Relaxed structures from a DFT study of these cases:
- a 2-atom Zn cluster on W(110), with half a layer of O in threefold hollows (2×1)
- a single Zn adatom on W(110), with half a layer of O in threefold hollows (2×1)
- a 3-atom Zn cluster on W(110), with half a layer of O in threefold hollows (2×1)
- a 4-atom Zn cluster on W(110), with half a layer of O in threefold hollows (2×1)
- a 5-atom Zn cluster on W(110), with half a layer of O in threefold hollows (2×1)
- a 6-atom Zn cluster on W(110), with half a layer of O in threefold hollows (2×1)

They can include metastable forms and reference structures, such as a clean host or a free molecule. Learned potentials proposed many of the starting structures, and made any amorphous part.

A slab (O8W64Zn4), relaxed in RPBE with the first 32 atoms held:
76
Lattice="10.9511 0 0 -3.6504 10.3248 0 0 0 26.4" pbc="T T F"
W 0.913 1.291 2
W 3.65 1.291 2
W 6.388 1.291 2
W 9.126 1.291 2
W 0 3.872 2
W 2.738 3.872 2
W 5.476 3.872 2
W 8.213 3.872 2
W -0.913 6.453 2
W 1.825 6.453 2
W 4.563 6.453 2
W 7.301 6.453 2
W -1.825 9.034 2
W 0.913 9.034 2
W 3.65 9.034 2
W 6.388 9.034 2
W 0 0 4.235
W 2.738 0 4.235
W 5.476 0 4.235
W 8.213 0 4.235
W -0.913 2.581 4.235
W 1.825 2.581 4.235
W 4.563 2.581 4.235
W 7.301 2.581 4.235
W -1.825 5.162 4.235
W 0.913 5.162 4.235
W 3.65 5.162 4.235
W 6.388 5.162 4.235
W -2.738 7.744 4.235
W 0 7.744 4.235
W 2.738 7.744 4.235
W 5.476 7.744 4.235
W 0.909 1.29 6.538
W 3.639 1.299 6.521
W 6.384 1.315 6.537
W 9.111 1.31 6.491
W -0.005 3.872 6.529
W 2.727 3.88 6.521
W 8.197 3.888 6.492
W -0.92 6.458 6.532
W 1.812 6.468 6.515
W 7.28 6.466 6.493
W -1.832 9.039 6.54
W 0.903 9.047 6.521
W 6.37 9.048 6.494
W 3.649 9.055 6.543
W 5.462 3.885 6.556
W 4.545 6.472 6.561
W 10.858 0.086 8.73
W 9.942 2.665 8.727
W 9.014 5.242 8.727
W 8.109 7.827 8.733
W 5.371 0.107 8.774
W 1.818 2.531 8.806
W 7.304 2.555 8.781
W 4.461 2.662 8.817
W 0.884 5.111 8.775
W 6.394 5.137 8.793
W 3.534 5.268 8.795
W -0.02 7.687 8.795
W 5.481 7.72 8.792
W 2.623 7.834 8.822
W -0.9 10.288 8.829
W 4.565 10.296 8.783
O 1.321 0.848 10.004
O 6.899 0.944 10.003
O 0.409 3.444 10.002
O 5.954 3.494 10.014
O -0.507 6.017 9.997
O 5.097 6.091 10.025
O -1.427 8.604 10.004
O 4.194 8.682 10.034
Zn 1.251 9.055 11.041
Zn 3.044 3.755 11.111
Zn 2.306 6.252 11.159
Zn 1.585 7.718 13.222

A slab (O8W64Zn4), relaxed in PBEsol with the first 32 atoms held:
76
Lattice="10.9511 0 0 -3.6504 10.3248 0 0 0 26.4" pbc="T T F"
W 0.913 1.291 2
W 3.65 1.291 2
W 6.388 1.291 2
W 9.126 1.291 2
W 0 3.872 2
W 2.738 3.872 2
W 5.476 3.872 2
W 8.213 3.872 2
W -0.913 6.453 2
W 1.825 6.453 2
W 4.563 6.453 2
W 7.301 6.453 2
W -1.825 9.034 2
W 0.913 9.034 2
W 3.65 9.034 2
W 6.388 9.034 2
W 0 0 4.235
W 2.738 0 4.235
W 5.476 0 4.235
W 8.213 0 4.235
W -0.913 2.581 4.235
W 1.825 2.581 4.235
W 4.563 2.581 4.235
W 7.301 2.581 4.235
W -1.825 5.162 4.235
W 0.913 5.162 4.235
W 3.65 5.162 4.235
W 6.388 5.162 4.235
W -2.738 7.744 4.235
W 0 7.744 4.235
W 2.738 7.744 4.235
W 5.476 7.744 4.235
W 9.111 1.31 6.437
W 8.196 3.886 6.436
W 7.278 6.468 6.441
W 6.369 9.049 6.441
W 0.907 1.285 6.474
W 3.639 1.298 6.468
W 6.383 1.318 6.473
W -0.008 3.869 6.47
W 2.725 3.877 6.463
W 5.461 3.886 6.494
W -0.923 6.453 6.469
W 1.809 6.464 6.458
W 4.545 6.476 6.499
W -1.83 9.035 6.482
W 0.899 9.047 6.461
W 3.647 9.06 6.483
W 10.861 0.088 8.628
W 9.95 2.669 8.624
W 9.02 5.247 8.622
W 8.114 7.83 8.633
W 5.384 0.111 8.669
W 1.816 2.512 8.69
W 7.307 2.554 8.668
W 4.465 2.672 8.713
W 0.882 5.097 8.677
W 6.392 5.137 8.683
W 3.548 5.27 8.678
W -0.007 7.672 8.694
W 5.491 7.72 8.694
W 2.625 7.846 8.676
W -0.894 10.276 8.721
W 4.563 10.296 8.666
O 1.336 0.837 9.857
O 6.906 0.944 9.854
O 0.425 3.426 9.865
O 5.963 3.494 9.859
O -0.517 6 9.861
O 5.089 6.095 9.875
O -1.425 8.591 9.863
O 4.224 8.682 9.957
Zn 2.952 3.803 10.828
Zn 1.177 9.018 10.783
Zn 2.268 6.252 10.879
Zn 3.316 8.291 11.806

A slab (O8W64Zn4), relaxed in RPBE with the first 32 atoms held:
76
Lattice="10.9511 0 0 -3.6504 10.3248 0 0 0 26.4" pbc="T T F"
W 0.913 1.291 2
W 3.65 1.291 2
W 6.388 1.291 2
W 9.126 1.291 2
W 0 3.872 2
W 2.738 3.872 2
W 5.476 3.872 2
W 8.213 3.872 2
W -0.913 6.453 2
W 1.825 6.453 2
W 4.563 6.453 2
W 7.301 6.453 2
W -1.825 9.034 2
W 0.913 9.034 2
W 3.65 9.034 2
W 6.388 9.034 2
W 0 0 4.235
W 2.738 0 4.235
W 5.476 0 4.235
W 8.213 0 4.235
W -0.913 2.581 4.235
W 1.825 2.581 4.235
W 4.563 2.581 4.235
W 7.301 2.581 4.235
W -1.825 5.162 4.235
W 0.913 5.162 4.235
W 3.65 5.162 4.235
W 6.388 5.162 4.235
W -2.738 7.744 4.235
W 0 7.744 4.235
W 2.738 7.744 4.235
W 5.476 7.744 4.235
W 0.903 1.298 6.544
W 3.632 1.305 6.501
W 6.377 1.297 6.545
W 9.108 1.305 6.5
W -0.017 3.881 6.547
W 2.721 3.884 6.51
W 5.453 3.88 6.543
W 8.195 3.884 6.509
W -0.921 6.459 6.541
W 1.811 6.464 6.511
W 4.556 6.458 6.542
W 7.284 6.465 6.51
W -1.822 9.044 6.531
W 0.9 9.049 6.503
W 3.654 9.044 6.534
W 6.375 9.049 6.503
W 10.852 0.093 8.745
W 4.454 2.669 8.745
W 9.928 2.668 8.746
W 5.377 0.09 8.751
W 1.825 2.554 8.802
W 7.298 2.553 8.799
W 0.891 5.121 8.796
W 6.366 5.116 8.786
W 3.537 5.275 8.803
W 9.002 5.263 8.79
W 0.007 7.726 8.802
W 5.48 7.724 8.807
W 2.647 7.849 8.754
W 8.118 7.853 8.759
W -0.908 10.303 8.791
W 4.564 10.298 8.79
O 1.334 0.904 9.984
O 6.807 0.904 9.985
O 0.404 3.45 9.997
O 5.882 3.445 9.996
O -0.459 6.053 10.038
O -1.337 8.673 10.016
O 4.137 8.678 10.017
O 5.058 6.05 10.073
Zn 2.176 6.376 11.05
Zn 7.368 6.546 11.017
Zn 0.549 6.676 12.913
Zn -2.011 6.776 12.94

A slab (O8W64Zn4), relaxed in PBEsol with the first 32 atoms held:
76
Lattice="10.9511 0 0 -3.6504 10.3248 0 0 0 26.4" pbc="T T F"
W 0.913 1.291 2
W 3.65 1.291 2
W 6.388 1.291 2
W 9.126 1.291 2
W 0 3.872 2
W 2.738 3.872 2
W 5.476 3.872 2
W 8.213 3.872 2
W -0.913 6.453 2
W 1.825 6.453 2
W 4.563 6.453 2
W 7.301 6.453 2
W -1.825 9.034 2
W 0.913 9.034 2
W 3.65 9.034 2
W 6.388 9.034 2
W 0 0 4.235
W 2.738 0 4.235
W 5.476 0 4.235
W 8.213 0 4.235
W -0.913 2.581 4.235
W 1.825 2.581 4.235
W 4.563 2.581 4.235
W 7.301 2.581 4.235
W -1.825 5.162 4.235
W 0.913 5.162 4.235
W 3.65 5.162 4.235
W 6.388 5.162 4.235
W -2.738 7.744 4.235
W 0 7.744 4.235
W 2.738 7.744 4.235
W 5.476 7.744 4.235
W 3.632 1.306 6.443
W 9.109 1.305 6.448
W 6.376 9.05 6.448
W 0.897 9.05 6.447
W 0.9 1.302 6.481
W 6.376 1.295 6.482
W -0.022 3.884 6.486
W 2.719 3.885 6.455
W 5.448 3.877 6.473
W 8.193 3.882 6.454
W -0.92 6.461 6.484
W 1.811 6.465 6.457
W 4.558 6.457 6.48
W 7.287 6.465 6.458
W -1.822 9.046 6.475
W 3.655 9.046 6.472
W 5.385 0.093 8.646
W 10.865 0.094 8.641
W 4.458 2.67 8.636
W 9.931 2.672 8.642
W 2.647 7.863 8.643
W 8.112 7.864 8.649
W 7.302 2.543 8.689
W 1.824 2.551 8.689
W 0.888 5.12 8.69
W 6.354 5.092 8.665
W 3.547 5.273 8.695
W 9.001 5.256 8.696
W 0.007 7.717 8.684
W 5.476 7.715 8.69
W -0.905 10.308 8.669
W 4.571 10.295 8.679
O 1.352 0.905 9.838
O 6.815 0.894 9.836
O 0.417 3.448 9.848
O 5.887 3.426 9.848
O -0.46 6.045 9.903
O 5.073 6.054 9.933
O -1.289 8.688 9.923
O 4.138 8.667 9.861
Zn 7.333 6.437 10.726
Zn 2.178 6.329 10.815
Zn -1.891 7.766 11.731
Zn 0.406 7.126 12.214

A slab (O8W64Zn5), relaxed in r2SCAN+rVV10 with the first 32 atoms held:
77
Lattice="10.9511 0 0 -3.6504 10.3248 0 0 0 26.4" pbc="T T F"
W 0.913 1.291 2
W 3.65 1.291 2
W 6.388 1.291 2
W 9.126 1.291 2
W 0 3.872 2
W 2.738 3.872 2
W 5.476 3.872 2
W 8.213 3.872 2
W -0.913 6.453 2
W 1.825 6.453 2
W 4.563 6.453 2
W 7.301 6.453 2
W -1.825 9.034 2
W 0.913 9.034 2
W 3.65 9.034 2
W 6.388 9.034 2
W 0 0 4.235
W 2.738 0 4.235
W 5.476 0 4.235
W 8.213 0 4.235
W -0.913 2.581 4.235
W 1.825 2.581 4.235
W 4.563 2.581 4.235
W 7.301 2.581 4.235
W -1.825 5.162 4.235
W 0.913 5.162 4.235
W 3.65 5.162 4.235
W 6.388 5.162 4.235
W -2.738 7.744 4.235
W 0 7.744 4.235
W 2.738 7.744 4.235
W 5.476 7.744 4.235
W 0.899 1.288 6.492
W 3.639 1.303 6.477
W 6.383 1.321 6.488
W 9.11 1.306 6.455
W -0.001 3.866 6.466
W 2.731 3.878 6.469
W 5.459 3.885 6.517
W 8.199 3.89 6.463
W -0.912 6.459 6.472
W 1.819 6.473 6.457
W 4.551 6.472 6.514
W 7.282 6.463 6.455
W -1.838 9.042 6.493
W 6.373 9.045 6.457
W 0.901 9.055 6.466
W 3.646 9.059 6.498
W 0.882 5.1 8.629
W 9.009 5.254 8.65
W -0.031 7.675 8.649
W 5.379 0.116 8.685
W 10.863 0.081 8.661
W 1.831 2.522 8.711
W 7.295 2.53 8.712
W 4.455 2.689 8.747
W 9.93 2.652 8.668
W 6.402 5.129 8.727
W 3.539 5.273 8.72
W 5.494 7.711 8.711
W 2.635 7.844 8.72
W 8.116 7.822 8.664
W -0.88 10.279 8.749
W 4.57 10.284 8.708
O 1.33 0.842 9.879
O 6.875 0.891 9.9
O 0.485 3.443 9.919
O 5.941 3.479 9.921
O -0.415 6.037 9.895
O 5.07 6.08 9.9
O -1.399 8.605 9.876
O 4.179 8.658 9.896
Zn 1.258 8.879 10.818
Zn 8.767 3.74 10.929
Zn 2.652 3.962 10.912
Zn 1.93 6.396 10.972
Zn -0.081 4.824 11.799

A slab (O8W64Zn5), relaxed in r2SCAN+rVV10 with the first 32 atoms held:
77
Lattice="10.9511 0 0 -3.6504 10.3248 0 0 0 26.4" pbc="T T F"
W 0.913 1.291 2
W 3.65 1.291 2
W 6.388 1.291 2
W 9.126 1.291 2
W 0 3.872 2
W 2.738 3.872 2
W 5.476 3.872 2
W 8.213 3.872 2
W -0.913 6.453 2
W 1.825 6.453 2
W 4.563 6.453 2
W 7.301 6.453 2
W -1.825 9.034 2
W 0.913 9.034 2
W 3.65 9.034 2
W 6.388 9.034 2
W 0 0 4.235
W 2.738 0 4.235
W 5.476 0 4.235
W 8.213 0 4.235
W -0.913 2.581 4.235
W 1.825 2.581 4.235
W 4.563 2.581 4.235
W 7.301 2.581 4.235
W -1.825 5.162 4.235
W 0.913 5.162 4.235
W 3.65 5.162 4.235
W 6.388 5.162 4.235
W -2.738 7.744 4.235
W 0 7.744 4.235
W 2.738 7.744 4.235
W 5.476 7.744 4.235
W 0.908 1.311 6.476
W 3.64 1.307 6.456
W 6.377 1.298 6.505
W 9.107 1.3 6.465
W -0.013 3.897 6.482
W 2.726 3.895 6.458
W 5.467 3.871 6.493
W 8.202 3.88 6.47
W -0.923 6.464 6.506
W 1.815 6.469 6.456
W 4.567 6.456 6.476
W 7.293 6.46 6.468
W 0.895 9.046 6.455
W 3.644 9.04 6.492
W 6.373 9.048 6.459
W -1.836 9.052 6.504
W 5.378 0.076 8.666
W 10.842 0.093 8.677
W 1.811 2.521 8.656
W 7.322 2.53 8.741
W 4.452 2.671 8.694
W 9.917 2.682 8.677
W 0.918 5.138 8.692
W 6.384 5.092 8.701
W 9.021 5.246 8.735
W 3.548 5.254 8.691
W 0.016 7.709 8.71
W 5.44 7.674 8.669
W 2.64 7.828 8.657
W 8.105 7.841 8.696
W -0.893 10.288 8.706
W 4.566 10.271 8.724
O 1.429 0.899 9.896
O 6.793 0.869 9.882
O 5.919 3.421 9.891
O 0.483 3.507 9.889
O 5.058 6.034 9.917
O -0.443 6.066 9.886
O 4.082 8.606 9.883
O -1.316 8.66 9.882
Zn 2.772 3.86 10.927
Zn 7.375 6.479 10.863
Zn 6.732 8.931 10.908
Zn 9.842 1.113 10.996
Zn 0.825 2.491 11.857

A slab (O8W64Zn5), relaxed in r2SCAN+rVV10 with the first 32 atoms held:
77
Lattice="10.9511 0 0 -3.6504 10.3248 0 0 0 26.4" pbc="T T F"
W 0.913 1.291 2
W 3.65 1.291 2
W 6.388 1.291 2
W 9.126 1.291 2
W 0 3.872 2
W 2.738 3.872 2
W 5.476 3.872 2
W 8.213 3.872 2
W -0.913 6.453 2
W 1.825 6.453 2
W 4.563 6.453 2
W 7.301 6.453 2
W -1.825 9.034 2
W 0.913 9.034 2
W 3.65 9.034 2
W 6.388 9.034 2
W 0 0 4.235
W 2.738 0 4.235
W 5.476 0 4.235
W 8.213 0 4.235
W -0.913 2.581 4.235
W 1.825 2.581 4.235
W 4.563 2.581 4.235
W 7.301 2.581 4.235
W -1.825 5.162 4.235
W 0.913 5.162 4.235
W 3.65 5.162 4.235
W 6.388 5.162 4.235
W -2.738 7.744 4.235
W 0 7.744 4.235
W 2.738 7.744 4.235
W 5.476 7.744 4.235
W 0.908 1.298 6.496
W 3.638 1.301 6.462
W 6.391 1.305 6.481
W 9.114 1.307 6.453
W -0.016 3.882 6.501
W 2.724 3.883 6.47
W 5.451 3.877 6.487
W 8.2 3.888 6.459
W -0.92 6.456 6.489
W 1.813 6.463 6.471
W 4.545 6.461 6.506
W 7.282 6.463 6.459
W -1.823 9.044 6.487
W 6.377 9.046 6.453
W 0.902 9.052 6.464
W 3.654 9.052 6.49
W 5.382 0.102 8.695
W 10.871 0.086 8.655
W 1.838 2.544 8.72
W 7.311 2.54 8.699
W 4.463 2.669 8.666
W 9.937 2.663 8.657
W 0.904 5.114 8.719
W 6.37 5.091 8.68
W 8.996 5.246 8.707
W 3.547 5.267 8.723
W -0.018 7.683 8.678
W 5.473 7.713 8.705
W 2.643 7.849 8.699
W 8.094 7.844 8.663
W -0.888 10.304 8.718
W 4.581 10.293 8.698
O 1.348 0.897 9.867
O 6.876 0.921 9.871
O 0.41 3.443 9.869
O 5.89 3.433 9.865
O -0.479 6.033 9.92
O -1.335 8.636 9.933
O 4.181 8.672 9.9
O 5.121 6.049 9.987
Zn 7.201 6.522 10.781
Zn 2.209 6.27 10.901
Zn 1.18 8.985 10.856
Zn -1.88 7.692 11.747
Zn 0.396 7.013 12.3

A slab (O8W64Zn5), relaxed in r2SCAN+rVV10 with the first 32 atoms held:
77
Lattice="10.9511 0 0 -3.6504 10.3248 0 0 0 26.4" pbc="T T F"
W 0.913 1.291 2
W 3.65 1.291 2
W 6.388 1.291 2
W 9.126 1.291 2
W 0 3.872 2
W 2.738 3.872 2
W 5.476 3.872 2
W 8.213 3.872 2
W -0.913 6.453 2
W 1.825 6.453 2
W 4.563 6.453 2
W 7.301 6.453 2
W -1.825 9.034 2
W 0.913 9.034 2
W 3.65 9.034 2
W 6.388 9.034 2
W 0 0 4.235
W 2.738 0 4.235
W 5.476 0 4.235
W 8.213 0 4.235
W -0.913 2.581 4.235
W 1.825 2.581 4.235
W 4.563 2.581 4.235
W 7.301 2.581 4.235
W -1.825 5.162 4.235
W 0.913 5.162 4.235
W 3.65 5.162 4.235
W 6.388 5.162 4.235
W -2.738 7.744 4.235
W 0 7.744 4.235
W 2.738 7.744 4.235
W 5.476 7.744 4.235
W 0.899 1.303 6.511
W 3.631 1.301 6.46
W 6.376 1.294 6.484
W 9.118 1.305 6.467
W -0.008 3.887 6.488
W 2.724 3.886 6.462
W 5.46 3.879 6.502
W 8.195 3.883 6.46
W -0.911 6.468 6.474
W 1.812 6.471 6.462
W 4.558 6.46 6.504
W 7.288 6.46 6.462
W -1.836 9.047 6.504
W 0.9 9.049 6.457
W 3.654 9.044 6.465
W 6.378 9.047 6.465
W 5.382 0.09 8.667
W 10.843 0.069 8.722
W 1.837 2.537 8.711
W 7.286 2.515 8.694
W 4.456 2.668 8.665
W 9.914 2.683 8.693
W 0.901 5.097 8.681
W 6.411 5.123 8.731
W 3.553 5.25 8.702
W 9.022 5.278 8.668
W 0.019 7.713 8.719
W 5.5 7.698 8.719
W 8.128 7.835 8.668
W 2.651 7.862 8.664
W 4.548 10.248 8.686
W -0.901 10.292 8.717
O 1.385 0.892 9.891
O 6.814 0.854 9.896
O 5.906 3.442 9.894
O 0.49 3.454 9.94
O 5.032 6.043 9.888
O -0.431 6.075 9.898
O -1.388 8.647 9.869
O 4.137 8.608 9.896
Zn 8.386 3.942 10.823
Zn 2 6.507 10.813
Zn 9.347 1.101 10.853
Zn 0.767 4.682 11.828
Zn -0.812 2.878 12.309

A slab (O8W64Zn5), relaxed in RPBE with the first 32 atoms held:
77
Lattice="10.9511 0 0 -3.6504 10.3248 0 0 0 26.4" pbc="T T F"
W 0.913 1.291 2
W 3.65 1.291 2
W 6.388 1.291 2
W 9.126 1.291 2
W 0 3.872 2
W 2.738 3.872 2
W 5.476 3.872 2
W 8.213 3.872 2
W -0.913 6.453 2
W 1.825 6.453 2
W 4.563 6.453 2
W 7.301 6.453 2
W -1.825 9.034 2
W 0.913 9.034 2
W 3.65 9.034 2
W 6.388 9.034 2
W 0 0 4.235
W 2.738 0 4.235
W 5.476 0 4.235
W 8.213 0 4.235
W -0.913 2.581 4.235
W 1.825 2.581 4.235
W 4.563 2.581 4.235
W 7.301 2.581 4.235
W -1.825 5.162 4.235
W 0.913 5.162 4.235
W 3.65 5.162 4.235
W 6.388 5.162 4.235
W -2.738 7.744 4.235
W 0 7.744 4.235
W 2.738 7.744 4.235
W 5.476 7.744 4.235
W 0.9 1.291 6.541
W 3.64 1.302 6.521
W 6.382 1.315 6.54
W 9.109 1.307 6.497
W 0 3.868 6.517
W 2.728 3.88 6.517
W 8.198 3.888 6.507
W -0.913 6.457 6.521
W 1.816 6.473 6.508
W 7.28 6.464 6.497
W -1.837 9.041 6.538
W 6.37 9.046 6.498
W 0.901 9.053 6.511
W 3.644 9.053 6.546
W 5.461 3.883 6.559
W 4.549 6.467 6.563
W 10.856 0.084 8.74
W 0.881 5.107 8.743
W 9.007 5.258 8.736
W -0.037 7.688 8.746
W 8.107 7.826 8.741
W 5.374 0.104 8.777
W 1.822 2.533 8.802
W 7.287 2.54 8.801
W 4.455 2.686 8.823
W 9.929 2.663 8.752
W 6.389 5.136 8.808
W 3.536 5.265 8.805
W 5.483 7.718 8.795
W 2.627 7.845 8.81
W -0.896 10.286 8.83
W 4.563 10.292 8.792
O 1.319 0.845 10.003
O 6.873 0.898 10.026
O 0.474 3.445 10.031
O 5.943 3.485 10.043
O -0.439 6.052 10.004
O 5.076 6.09 10.028
O -1.416 8.611 9.996
O 4.186 8.669 10.026
Zn 1.314 8.879 11.048
Zn 2.853 3.842 11.126
Zn 8.875 3.734 11.173
Zn 2.015 6.338 11.202
Zn 0.014 4.826 12.284

A slab (O8W64Zn5), relaxed in PBEsol with the first 32 atoms held:
77
Lattice="10.9511 0 0 -3.6504 10.3248 0 0 0 26.4" pbc="T T F"
W 0.913 1.291 2
W 3.65 1.291 2
W 6.388 1.291 2
W 9.126 1.291 2
W 0 3.872 2
W 2.738 3.872 2
W 5.476 3.872 2
W 8.213 3.872 2
W -0.913 6.453 2
W 1.825 6.453 2
W 4.563 6.453 2
W 7.301 6.453 2
W -1.825 9.034 2
W 0.913 9.034 2
W 3.65 9.034 2
W 6.388 9.034 2
W 0 0 4.235
W 2.738 0 4.235
W 5.476 0 4.235
W 8.213 0 4.235
W -0.913 2.581 4.235
W 1.825 2.581 4.235
W 4.563 2.581 4.235
W 7.301 2.581 4.235
W -1.825 5.162 4.235
W 0.913 5.162 4.235
W 3.65 5.162 4.235
W 6.388 5.162 4.235
W -2.738 7.744 4.235
W 0 7.744 4.235
W 2.738 7.744 4.235
W 5.476 7.744 4.235
W 9.107 1.305 6.441
W 1.817 6.474 6.449
W 7.281 6.463 6.445
W 6.371 9.046 6.446
W 0.899 1.289 6.477
W 3.638 1.303 6.467
W 6.382 1.321 6.474
W -0.002 3.863 6.452
W 2.727 3.879 6.459
W 5.459 3.885 6.503
W 8.197 3.889 6.451
W -0.911 6.455 6.458
W 4.55 6.472 6.501
W -1.837 9.042 6.48
W 0.901 9.056 6.458
W 3.645 9.057 6.483
W 10.862 0.085 8.636
W 9.934 2.654 8.64
W 0.872 5.095 8.615
W 9.011 5.261 8.631
W -0.039 7.676 8.631
W 8.113 7.83 8.642
W 5.384 0.125 8.664
W 1.823 2.521 8.69
W 7.29 2.538 8.693
W 4.459 2.698 8.722
W 6.398 5.133 8.704
W 3.545 5.284 8.698
W 5.489 7.715 8.687
W 2.639 7.852 8.704
W -0.889 10.277 8.723
W 4.563 10.288 8.68
O 1.335 0.843 9.856
O 6.882 0.896 9.879
O 0.475 3.437 9.891
O 5.943 3.483 9.897
O -0.428 6.041 9.869
O 5.078 6.085 9.879
O -1.402 8.609 9.854
O 4.185 8.665 9.874
Zn 1.264 8.878 10.781
Zn 8.834 3.748 10.91
Zn 2.74 3.922 10.873
Zn 1.971 6.369 10.915
Zn 0.01 4.806 11.822

A slab (O8W64Zn5), relaxed in RPBE with the first 32 atoms held:
77
Lattice="10.9511 0 0 -3.6504 10.3248 0 0 0 26.4" pbc="T T F"
W 0.913 1.291 2
W 3.65 1.291 2
W 6.388 1.291 2
W 9.126 1.291 2
W 0 3.872 2
W 2.738 3.872 2
W 5.476 3.872 2
W 8.213 3.872 2
W -0.913 6.453 2
W 1.825 6.453 2
W 4.563 6.453 2
W 7.301 6.453 2
W -1.825 9.034 2
W 0.913 9.034 2
W 3.65 9.034 2
W 6.388 9.034 2
W 0 0 4.235
W 2.738 0 4.235
W 5.476 0 4.235
W 8.213 0 4.235
W -0.913 2.581 4.235
W 1.825 2.581 4.235
W 4.563 2.581 4.235
W 7.301 2.581 4.235
W -1.825 5.162 4.235
W 0.913 5.162 4.235
W 3.65 5.162 4.235
W 6.388 5.162 4.235
W -2.738 7.744 4.235
W 0 7.744 4.235
W 2.738 7.744 4.235
W 5.476 7.744 4.235
W 0.904 1.297 6.541
W 3.636 1.301 6.508
W 6.385 1.298 6.54
W 9.108 1.304 6.499
W -0.018 3.882 6.546
W 2.723 3.882 6.507
W 5.457 3.881 6.547
W 8.196 3.887 6.505
W -0.916 6.46 6.528
W 1.812 6.465 6.513
W 4.558 6.459 6.542
W 7.283 6.463 6.51
W -1.829 9.041 6.526
W 3.642 9.045 6.548
W 6.371 9.047 6.496
W 0.898 9.053 6.511
W 10.854 0.096 8.743
W 4.457 2.673 8.748
W 9.933 2.669 8.746
W 8.104 7.867 8.734
W 5.368 0.081 8.794
W 7.296 2.549 8.794
W 1.822 2.557 8.802
W 0.896 5.129 8.796
W 6.372 5.121 8.811
W 9.012 5.248 8.778
W 3.541 5.26 8.801
W -0.007 7.708 8.791
W 5.476 7.719 8.8
W 2.638 7.838 8.77
W -0.919 10.309 8.797
W 4.565 10.304 8.79
O 1.327 0.906 9.996
O 6.863 0.918 10.008
O 0.404 3.446 9.998
O 5.886 3.44 10.006
O -0.446 6.047 10.037
O -1.355 8.638 10.038
O 4.13 8.668 10.012
O 5.044 6.064 10.059
Zn 7.693 6.329 11.044
Zn 2.242 6.176 11.107
Zn 0.584 9.988 11.311
Zn -1.657 7.776 12.383
Zn 0.98 7.744 12.51

A slab (O8W64Zn5), relaxed in PBEsol with the first 32 atoms held:
77
Lattice="10.9511 0 0 -3.6504 10.3248 0 0 0 26.4" pbc="T T F"
W 0.913 1.291 2
W 3.65 1.291 2
W 6.388 1.291 2
W 9.126 1.291 2
W 0 3.872 2
W 2.738 3.872 2
W 5.476 3.872 2
W 8.213 3.872 2
W -0.913 6.453 2
W 1.825 6.453 2
W 4.563 6.453 2
W 7.301 6.453 2
W -1.825 9.034 2
W 0.913 9.034 2
W 3.65 9.034 2
W 6.388 9.034 2
W 0 0 4.235
W 2.738 0 4.235
W 5.476 0 4.235
W 8.213 0 4.235
W -0.913 2.581 4.235
W 1.825 2.581 4.235
W 4.563 2.581 4.235
W 7.301 2.581 4.235
W -1.825 5.162 4.235
W 0.913 5.162 4.235
W 3.65 5.162 4.235
W 6.388 5.162 4.235
W -2.738 7.744 4.235
W 0 7.744 4.235
W 2.738 7.744 4.235
W 5.476 7.744 4.235
W 9.114 1.308 6.443
W 6.376 9.046 6.444
W 0.907 1.297 6.481
W 3.638 1.302 6.45
W 6.391 1.305 6.467
W -0.019 3.882 6.487
W 2.721 3.882 6.455
W 5.449 3.878 6.473
W 8.198 3.889 6.451
W -0.919 6.456 6.473
W 1.811 6.463 6.461
W 4.545 6.462 6.494
W 7.282 6.462 6.45
W -1.822 9.045 6.472
W 0.902 9.054 6.453
W 3.655 9.051 6.476
W 10.872 0.095 8.634
W 4.465 2.677 8.642
W 9.939 2.667 8.636
W 8.099 7.854 8.64
W 5.386 0.109 8.672
W 1.83 2.547 8.692
W 7.301 2.54 8.674
W 0.892 5.114 8.696
W 6.361 5.093 8.668
W 8.998 5.25 8.685
W 3.549 5.268 8.696
W -0.03 7.681 8.658
W 5.476 7.708 8.693
W 2.644 7.861 8.676
W -0.894 10.307 8.691
W 4.575 10.292 8.673
O 1.355 0.9 9.843
O 0.416 3.442 9.848
O 5.895 3.429 9.848
O 6.884 0.92 9.852
O -0.473 6.032 9.904
O 5.074 6.043 9.936
O -1.34 8.652 9.908
O 4.187 8.67 9.879
Zn 7.36 6.424 10.745
Zn 2.193 6.277 10.847
Zn 1.195 8.975 10.812
Zn -1.857 7.749 11.768
Zn 0.417 7.023 12.286

A slab (O8W64Zn6), relaxed in r2SCAN+rVV10 with the first 32 atoms held:
78
Lattice="10.9511 0 0 -3.6504 10.3248 0 0 0 26.4" pbc="T T F"
W 0.913 1.291 2
W 3.65 1.291 2
W 6.388 1.291 2
W 9.126 1.291 2
W 0 3.872 2
W 2.738 3.872 2
W 5.476 3.872 2
W 8.213 3.872 2
W -0.913 6.453 2
W 1.825 6.453 2
W 4.563 6.453 2
W 7.301 6.453 2
W -1.825 9.034 2
W 0.913 9.034 2
W 3.65 9.034 2
W 6.388 9.034 2
W 0 0 4.235
W 2.738 0 4.235
W 5.476 0 4.235
W 8.213 0 4.235
W -0.913 2.581 4.235
W 1.825 2.581 4.235
W 4.563 2.581 4.235
W 7.301 2.581 4.235
W -1.825 5.162 4.235
W 0.913 5.162 4.235
W 3.65 5.162 4.235
W 6.388 5.162 4.235
W -2.738 7.744 4.235
W 0 7.744 4.235
W 2.738 7.744 4.235
W 5.476 7.744 4.235
W 0.905 1.288 6.495
W 3.639 1.302 6.477
W 6.384 1.315 6.485
W 9.114 1.303 6.46
W -0.006 3.873 6.471
W 2.731 3.882 6.469
W 5.464 3.883 6.518
W 8.199 3.89 6.464
W -0.91 6.465 6.468
W 1.82 6.471 6.454
W 4.554 6.468 6.513
W 7.286 6.463 6.459
W 3.645 9.049 6.485
W 6.377 9.044 6.463
W -1.845 9.051 6.498
W 0.903 9.06 6.464
W 0.887 5.103 8.632
W -0.031 7.682 8.637
W 5.381 0.12 8.691
W 10.841 0.076 8.711
W 1.827 2.515 8.707
W 7.274 2.526 8.698
W 4.452 2.68 8.743
W 9.931 2.668 8.675
W 6.413 5.123 8.738
W 3.539 5.276 8.717
W 9.014 5.261 8.661
W 5.499 7.695 8.717
W 2.636 7.845 8.71
W 8.117 7.823 8.671
W 4.545 10.247 8.685
W -0.885 10.281 8.746
O 1.369 0.843 9.9
O 6.905 0.888 9.934
O 0.511 3.476 9.916
O 5.935 3.47 9.918
O -0.395 6.063 9.894
O 5.065 6.065 9.901
O -1.391 8.607 9.878
O 4.165 8.611 9.9
Zn 9.263 1.25 10.82
Zn 1.255 8.873 10.817
Zn 8.791 3.763 10.933
Zn 2.68 3.959 10.9
Zn 1.954 6.401 10.977
Zn -0.129 4.976 11.799
